dangling bond of Si3≡Si• type near the Si(001)/SiO2 interface, located in Si, interface 2 at a distance of 0.8 Å by TASK (remark: one site in one model; one charge is only metastable; the same calculation in HSE06 failed its lab check) => +1/0 trap level above the silicon valence band edge -0.43 eV